Simulation summary

Task: estimate the r²SCAN+rVV10 result for the reaction Al(CH3)3(g) → Al(CH3)2* + CH3* (dissociative adsorption; Al(CH3)2 goes to the N rest atom and CH3 to the In adatom) at an adatom and the nearest rest atom (bare In and bare N) on InN(000-1)-(2×2)-In_ad, clean surface (1.30 nm² supercell) (remark: not checked against measurements).
Answer: adsorption energy before reaction (negative if bound) -3.03 eV and E(product) − E(separated reactants) -3.67 eV

Task: estimate the r²SCAN ΔSCF result for an O atom (of a hydroxyl; neighbours Zn at 2.00 Å (which has 4 O), In at 2.24 Å (5 O), In at 2.52 Å (5 O); H at 0.992 Å; 0.99 Å from the defect) at an O vacancy holding two H (charge +2; as one H on metal and a hydroxyl; the missing O was bonded to 3 In and 1 Zn; nearest metals In at 2.1 Å, In at 2.2 Å, Zn at 2.7 Å, In at 2.7 Å and Zn at 2.9 Å) in amorphous multicomponent oxide with In, Ga and Zn cations in a mole ratio of 3:1:1 (remark: a learned potential made the glass; without the cell's charged background, about 0.2 eV higher per unit of positive charge).
Answer: O 1s binding energy relative to the average for oxygen in the defect-free film 1.29 eV

Task: estimate the optB88-vdW//rev-vdW-DF2 result for the surface reaction SiIN(C(CH3)(NCH(CH3)2))(CH(CH3)2)(ads) → iPr-amd(ads) + SiI(ads) on the Co/Si termination of CoSi2(110) (iPr-amd: N,N'-diisopropylacetamidinate) (remark: not checked against measurements).
Answer: surface reaction energy ΔE, each adsorbate in its own cell -0.57 eV

Q: What does GGA-PBEsol give for antisite disorder in CoAl in Pm-3m (long-range order parameter 0.91, where 1 is ordered and 0 random, begun with parallel moments) (remark: from only two cells; a cell was relaxed with other moments than it ended with)?
A: The rms displacement u_rms of atoms from their lattice sites is 0.06 Å and the largest eigenvalue of the strain tensor relative to the volume-matched perfect crystal, in any cell, accurate to within 2 points is 0.1 %.

Task: estimate the r²SCAN result for lithium interstitial migration in hexagonal titanium diboride in P6/mmm, #191 (remark: not checked against measurements).
Answer: migration energy in the (001) plane 0.35 eV and 3D migration barrier 1.79 eV

Q: What does DD-PBE0 on HSE06 geometries give for a defect pair of an oxygen-on-nitrogen substitution and an oxygen-on-nitrogen substitution in h-boron nitride (at the measured lattice, charge -1, spin 1/2, about C1 symmetry, nucleus: B with 1 O at 1.41 Å, 1 N at 1.58 Å and 1 B at 1.63 Å, with the most spin) (remark: the sign means little, as η is near 1)?
A: The CQ(¹¹B) is 2.28 MHz.

Task: estimate the r²SCAN+rVV10 result for a parallel bilayer of GaS with its upper layer shifted 1/6 of the cell's long diagonal from AbbA AbbA stacking (at -2% biaxial strain, sites lettered from the bottom, anions in capitals, AbbA BccB is at 1/3) (remark: not checked against measurements).
Answer: E_rel (reference: AbbA BccB stacking) 35.63 meV per unit cell, d_int (distance between the layers' facing atomic planes) 3.544 Å and out-of-plane potential difference (top minus bottom, in vacuum) -1.9 mV

Q: What does DD-PBE0 on HSE06 geometries give for B on Si's site next to N on O's site in Si2N2O in Cmc21 (charge -1, spin 1/2, about C1 symmetry, nucleus: B with 4 N at 1.51 to 1.60 Å, part of the defect, 1.51 Å from the atom with the most spin)?
A: The a_iso(¹¹B) is -24.2 MHz, the ¹¹B anisotropic hyperfine constant b (A∥ = a + 2b) is 3.06 MHz, the CQ(¹¹B) is -0.56 MHz and the integrated spin magnetization in the atom's Voronoi volume is -0.011 electrons.

Task: estimate the LC-ωPBE-D3(BJ)/SMD//B3LYP-D4 result for HF2⁻-mediated Hf–O bond scission in the HfO2 model cluster Hf(OH)F2-OHf(OH)3 in water (microsolvated by 3 extra waters, 1 mol/L etchant, metal binds the entering ligand first) (remark: this method missed its lab check; the metal has fewer neighbors than in many solids, so may react far more easily than its film; the metal may hold too few waters; ωB97M-V's barriers on metals are below measured ones; forms with a further bridge, which can be much lower, were left out).
Answer: overall free-energy barrier ΔG‡ (25 °C, largest climb from the reactants or any earlier minimum) 61.8 kJ/mol and log10 of the reaction rate per bond in 1/s from the Eyring equation at 25 °C with 1 M etchant 2.0

Q: What does ωB97M-V//ωB97X-D3(BJ) give for the gas-phase dissociative ionization e⁻ + Hf(NHtBu)(OMe)3 → Hf(NHtBu)(OMe)2 + OCH3⁺ (rearranged) + 2 e⁻ (remark: not checked against measurements)?
A: The 0 K thermochemical threshold energy is 12.31 eV.

Q: What does r²SCAN give for an O atom (bonded to 3 Ga; 3.12 Å from the defect) at an O vacancy holding one H (charge -1; as H on metal; the missing O was bonded to 3 Ga; nearest metals Ga at 1.8 Å, Ga at 1.8 Å, Ga at 2.5 Å, Ga at 3.4 Å and Ga at 3.7 Å) in a-Ga-Zn-O (cation ratio Ga:Zn = 5:1) (remark: not checked against measurements; a learned potential made the glass; metals trap two of the electrons; without the cell's charged background, about 0.2 eV higher per unit of positive charge; with the core hole its sign may differ)?
A: The initial-state O 1s core-level shift (CLS) from the mean O binding energy in the defect-free film is 0.38 eV and the ΔEB(O 1s, initial state) with respect to the same site in the defect-free cell is -0.58 eV.

Task: estimate the DD-PBE0 on HSE06 geometries result for Al on Zr's site next to Y on Zr's site in HfZrO4 in Pc (polar orthorhombic phase, Hf and Zr in alternate (001) planes, charge -1, spin 1/2, about C1 symmetry) (remark: this charge is never the stable one).
Answer: total spin population on the Al atoms -0.01 electrons, total spin population on the Hf atoms -0.01 electrons, total spin population on the O atoms 1.02 electrons, total spin population on the Y atoms 0.00 electrons and total spin population on the Zr atoms 0.00 electrons

Q: What does HSE06-D3(BJ)//r²SCAN+rVV10 give for the reaction Co* + Cl* + H2(g) → CoH* + HCl(g) at the added Co atom (originally bonded to 4 Cl) on CoCl2(10-14) with one added CoCl2 unit (1.49 nm² cell) (remark: not checked against measurements)?
A: The ΔE_rxn for the ligand-uptake step is 1.42 eV.

Task: estimate the rev-vdW-DF2 result for the reaction Ir(EtCp)(cod)* + O* → Ir(cyclo[C(CHCH3)CHCHCHCH])(cod)* + OH* on Ir(211) (cod: 1,5-cyclooctadiene) (remark: a lower path, on which other bonds change too, may exist; the barrier may be far too high, as the path may not begin at the reactant's lowest pose).
Answer: breaking C-H bond distance at the TS 1.43 Å, hydrogen-oxygen distance in the activated complex (bond being formed) 1.23 Å, absolute value of the transition-state imaginary frequency, frozen slab 1567 cm⁻¹, Q_ads^TS (Bader, net) -0.72 e and change in forward activation energy on including zero-point energy -0.15 eV

Q: What does vdW-DF2 give for C₅H₅N on bare Ag(111) (intact molecule, surface coverage 0.87 nm^-2) (remark: the same calculation in r2SCAN+rVV10 missed its lab check)?
A: The adsorption energy (negative if bound) is -0.51 eV.

Q: What does transition-state theory on HSE06-D3(BJ)//r²SCAN+rVV10 give for the etch step (*N)2(*NH)SiF + HF(g) + HF(g) → (*N)(*NH)SiF2 + *NH + HF(g) (HF breaking the Si-N back bond (to *N), with a second HF as the proton's relay) on β-Si3N4(0001) surface with 6.0 F atoms and 6.0 NH groups per nm² (cell area 1.50 nm²) (remark: r2SCAN+rVV10 missed its lab check on barriers; the saddle may be that of another motion)?
A: The log₁₀ of the surface reaction rate constant k (s⁻¹) from the adsorbed state at 25 °C is -5.9, the log₁₀ of the surface reaction rate constant k (s⁻¹) from the adsorbed state at 250 °C is 1.5 and the log₁₀ of the surface reaction rate constant k (s⁻¹) from the adsorbed state at 600 °C is 5.4.

Task: estimate the r²SCAN molecular dynamics result for a recoiling Ga atom in cubic gallium phosphide in F-43m, #216 (4-fold coordinated by P, 144 atoms in the cell, 0 K, knock-on direction ≈3° from [111] and 3° from an outward bond vector, P atom 2.4 Å ahead and 0.1 Å off that line, one run with recoil energy 14.3 eV).
Answer: ΔE_pot at 58.6 fs (relative to the pristine crystal) 10.52 eV, ΔE_pot at 86.92 fs (relative to the pristine crystal) 10.78 eV, ΔE_pot at 131.08 fs (relative to the pristine crystal) 12.16 eV, ΔE_pot at 193.7 fs (relative to the pristine crystal) 10.81 eV, ΔE_pot at 292.82 fs (relative to the pristine crystal) 10.15 eV and ΔE_pot at 433.69 fs (relative to the pristine crystal) 10.05 eV

Q: What does r²SCAN+rVV10 give for the band of the skeletal bend at N bonded to two C and two Ru (mixed with the rock of CH3 bonded to N; symmetric Ru-N stretch of N bonded to two C and two Ru; the highest in wavenumber of 3 such; one mode per cell) at the reacting site after the step Ti(NMe2)4 → Ti(NMe2)3* + NMe2* on Ru(0001) covered by a quarter monolayer of hcp-hollow O in a (2×2) structure (1.0 nm² surface cell) (remark: the product may have lower forms)?
A: The contrib. of named motion to band is 49 %.

Q: What does PBEsol on rescaled r²SCAN geometries give for a free-standing 1.71 nm diameter [110] nanowire of tetragonal titanium aluminide in P4/mmm, #123 (Al20Ti20 repeat unit of 40 atoms, indices of the 4-atom cell)?
A: The maximum atomic magnetic moment is 0.68 Bohr magnetons, the minimum local magnetic moment (negative if antiparallel to the largest) is -0.04 Bohr magnetons and the net total of the atom-resolved magnetic moments (40-atom cell) is 3.46 Bohr magnetons.

Task: estimate the LDA result for the P21/c monoclinic phase of Hf0.75Zr0.25O2 with Ca dopants at 6.25% of cation sites and charge-neutralizing O vacancies at 3.12% of sites (cell and ions relaxed to zero stress, single Hf23Zr7Ca2O62 SQS cell).
Answer: average clamped static dielectric constant 17.4, smallest principal value of εr^S (static) 14.6, intermediate principal low-frequency dielectric constant at constant strain, ionic plus electronic 18.3 and largest principal static dielectric constant at fixed strain 19.4

Task: estimate the PBEsol ΔSCF on r²SCAN+rVV10 geometries result for a surface O atom (bonded to H and 2 Al, and to Co of the adsorbate; donating 2 H bonds to O; level with the adsorbate-free surface's top heavy atom) beside the adsorbed product of the step O-H* + CoCp(CO)2 → O-Co(CO)2* + CpH on (0001)-oriented α-Al2O3 with its surface hydroxylated to 15.3 bridging OH per nm² (at a coverage of 0.73/nm²) (remark: its lab check passed, but had no case like this; the product may have lower forms).
Answer: EB(O 1s) (adsorbate-free surface E_vac = 0, calibrated to one experimental line) 536.35 eV and O 1s BE shift from the substrate signal 2.01 eV

Task: estimate the r²SCAN with HSE06 band edges result for Ce on W's site in WO3 in P21/c (remark: a further charge may be stable; not checked against measurements).
Answer: upper limit of the stable charge-state range 2 e and minimum stable charge state -2 e

Task: estimate the finite-field PBEsol result for those unreacted Ge-H bonds that were held in place (7 per cell) around the step Ge-H* + SiMe3(NMe2) → Ge-SiMe3* + HNMe2 on hydrogen-terminated germanium (100)-(2×1) with one hydrogen atom at each end of every dimer (1.3 nm² surface cell) (remark: not checked against measurements; each bond is taken as a local mode).
Answer: summed IR stretch intensity (before the step, E ⊥ surface) 176 km/mol

Task: estimate the harmonic transition-state theory on RPBE//rev-vdW-DF2 result for the reaction Mo(Cp)* + H* → Mo* + CpH* on Si-terminated Mo5Si3(110).
Answer: log10 of the forward rate coefficient in s⁻¹ per surface site at 200 °C, for unit coverages of the reactants -27.2, log10 of the forward rate coefficient in s⁻¹ per surface site at 300 °C, for unit coverages of the reactants -20.2, log10 of the forward rate coefficient in s⁻¹ per surface site at 400 °C, for unit coverages of the reactants -15.3 and log₁₀(k_−1/s⁻¹), reverse step, per site with θ = 1 for each reacting adsorbate, T = 300 °C 2.6

Task: estimate the rev-vdW-DF2 result for Al(acac) adsorbed on Rh(100) (acac: acetylacetonate).
Answer: d(Al–O) in the adsorbate 1.76 Å

Task: estimate the GGA-PBEsol result for a cluster of 5 platinum atoms on the tungsten (110) surface with half a monolayer of oxygen ordered (2×1) in threefold hollow sites (best structure from the search, no reaction with the substrate) (remark: the same calculation in r2SCAN+rVV10 missed its lab check; a larger cell may hold a lower, longer shape; rests on an intact structure that is metastable against reacting with the surface; the flat form may be barely stable, or a saddle; the flat form isn't level).
Answer: energy gain per atom on clustering of isolated adatoms (positive if clustering is favorable) -0.44 eV, ΔE for detaching one adatom to infinite separation on the surface -1.12 eV, formation energy per atom relative to the bulk metal 0.83 eV and E_3 + E_2 − EN (adsorbed clusters, N the total number of atoms) -2.96 eV

Q: What does r²SCAN ΔSCF give for a Ga atom (neighbours O at 1.83, 1.86 and 1.91 Å; H at 1.60 Å; nearest metal In at 2.94 Å; 1.6 Å from the defect) at an O vacancy with one H 2.0 Å away (charge -1; as H on metal; the missing O was bonded to 3 In and 1 Ga; the metals nearest to the vacant site are Ga at 1.8 Å, In at 1.8 Å, In at 2.2 Å, In at 2.4 Å and Ga at 3.8 Å) in amorphous multicomponent oxide with In, Ga and Zn cations in a mole ratio of 3:2:1 (remark: not checked against measurements; a learned potential made the glass; it may ionize in a larger cell; metals trap two of the electrons, and in HSE06 such forms are almost never as stable as charge +1; without the cell's charged background, about 0.2 eV higher per unit of positive charge)?
A: The Ga 2p binding energy relative to the average for gallium in the defect-free film is -0.36 eV.

Q: What does GGA-PBEsol give for Ca,O-codoped wurtzite Al0.75Sc0.25N with 4.17% of the cation sites occupied by Ca and 4.17% of the anion sites by O (unstressed, one Al34Sc12Ca2N46O2 SQS, uniform polarity inversion across the flat-layer hexagonal state) (remark: the same calculation in r2SCAN+rVV10 missed its lab check; real films switch at far lower fields)?
A: The intrinsic coercive field from max. dE/dP along the path, forward switching is 12.4 MV/cm and the intrinsic coercive field from the maximum slope of the switching path, backward is 12.1 MV/cm.

Q: What does HISS + one-dimensional multiphonon theory with HSE06 coupling give for a defect pair of an oxygen-site vacancy and an oxygen-site vacancy in monoclinic hafnium oxide (O sites with 4 Hf ligands, mean bond length 2.20 Å, and 4 Hf ligands, mean bond length 2.20 Å, net spin moment 0 μB when the charge is 0 and 1 μB when it is -1, metastable geometry at charge 0) (remark: other routes probably dominate; such values missed their lab check badly, and real capture can be far faster)?
A: The electron trapping cross-section at room temperature, direct multiphonon mechanism, trap charge 0 before capture is 3e-18 cm².

Task: estimate the transition-state theory on RPBE with r²SCAN+rVV10's prefactor result for an isolated Cu adatom on Al(111) whose top layer contains Ge at a fraction of 1/4 (remark: not checked against measurements; the adatom is metastable, as it's lower once it enters or rearranges the surface; the added element's arrangement is assumed; only a scale, as the barrier is under 3 kT).
Answer: surface exchange rate per path for the adatom at 250 °C 1.5e+11 s⁻¹ and surface exchange rate per path for the adatom at 400 °C 2.8e+11 s⁻¹

Q: What does HSE06 give for a defect pair of a boron-on-silicon substitution and a scandium-on-silicon substitution in 4H-silicon carbide in P63mc, #186 (lowest-energy configuration for each charge state) (remark: the pair may not be bound; not checked against measurements)?
A: The hydrostatic strain-induced shift in formation energy for charge state q = -2 at ΔV/V = -1.5%, with EF at the valence band maximum is 80 meV, the hydrostatic strain-induced shift in formation energy for charge state q = -2 at ΔV/V = +1.5%, with EF at the valence band maximum is -82 meV, the change in defect formation energy at -2% biaxial strain in the (001) plane for charge state -2, with the Fermi level at the VBM is 128 meV, the change in defect formation energy at +2% biaxial strain in the (001) plane for charge state -2, with the Fermi level at the VBM is -565 meV, the E_form(ε = -1%) − E_form(ε = 0), uniaxial σ ∥ [100], q = -2, EF = EV, lowest-energy orientation is -85 meV and the E_form(ε = +1%) − E_form(ε = 0), uniaxial σ ∥ [100], q = -2, EF = EV, lowest-energy orientation is -151 meV.

Task: estimate the HSE06 on r²SCAN geometries result for an O atom (bonded to 3 In and 1 Zn; 3.08 Å from the defect) at interstitial H (charge +1; as a hydroxyl; nearest metals Zn at 2.4 Å, Zn at 2.5 Å, In at 2.6 Å, In at 2.9 Å and Zn at 2.9 Å) in amorphous In-Zn oxide (In:Zn = 1:3) (remark: such values missed their lab check; a learned potential made the glass; includes a lasting rearrangement of the glass).
Answer: ¹⁷O quadrupole coupling C_Q (eQV_zz/h) 2.45 MHz